PET-MAD-S 1.6 (machine-learned potential) gives Mg10TlAl (C2, #5) (remark: without LO-TO splitting) an ω_max(Γ) of 270 cm-1.
DFT-PBE predicts that Zr2CSi (Pmmn) (at 4.5 GPa) has a volume of 15.7 Å3/atom.
DFT (LDA) predicts that Al3InN4 (Pm-3m) has a calculated direct gap Eg,dir of 3.173 eV.
DFT-PBEsol predicts that AgMg2GaSe4 (Pmn2_1, #31) (+2.4% biaxial strain in the (010) plane) has an electron effective mass m* of 0.13 m_0.